Simulation summary

We ran rev-vdW-DF2 on the band of the bend of OH bonded to three Al (mixed with the antisymmetric Al-O stretch of OH bonded to three Al; the lower in wavenumber of 2 such; 7 modes per cell) on chlorinated α-Al2O3(0001), with 5.1 terminal Cl and 5.1 bridging OH per nm² (1.4 nm² per periodic cell) (remark: not checked against measurements; less sure, as it couples to atoms that were held) and found that its per-cell infrared absorption intensity for light polarized normal to the surface is 230 km/mol.
We ran r2SCAN on r2SCAN+rVV10 geometries on a surface O atom (bonded to 3 Ga, and to Al of the adsorbate; 0.1 Å above the adsorbate-free surface's top heavy atom) beside reacted AlMe2(OiPr) (split into C4H10AlO (on Ga and O) and CH3 (on Ga)) on bare β-Ga2O3(010) (coverage 0.73 per nm²) (remark: the surface is metastable, as it has a lower form; other products may be lower) and found that its O Bader charge (ground state) is -1.36 e and its Bader charge on O in the core-hole state, including the charge of the hole is -0.83 e.
We ran PBEsol on the band of the Hf-O stretch of OH bonded to Hf (the highest in wavenumber of 3 such; one mode per cell) at the reacting site after the step O-HfCl(OH)2* + H2O → O-Hf(OH)3* + HCl (earlier: HfCl4 binds at O-H and loses Cl as HCl, then H2O replaces the grafted group's Cl with OH, releasing HCl (twice)) on SiO₂(101) (α-cristobalite, 4.9 single silanols/nm²) (1.6 nm² per periodic cell) (remark: such values missed their lab check in r2SCAN+rVV10; the product may have lower forms; less sure, as it couples to atoms that were held) and found that its harmonic wavenumber is 694 1/cm.
We ran HSE06 on the complex formed by yttrium replacing hafnium and a hydrogen interstitial defect (Y_{Hf}–Hᵢ) in ferroelectric orthorhombic HfO₂ (most stable geometry for each charge state) (remark: not checked against measurements) and found that its (+/0) donor level above the valence band is 0.46 eV, its pressure dependence of the (+1/0) level above E_V, d(E_T − E_V)/dP is -6 meV/GPa and its pressure coefficient of E_C − ε(+1/0) is 15 meV/GPa.